{"formula": "CuRhSnS4", "sg": "Imma", "case": "(110) surface, ending in half a plane of Cu over S, from the bulk band edges", "xc": "DFT-HSE06", "CBM depth below vacuum [eV]": 4.5}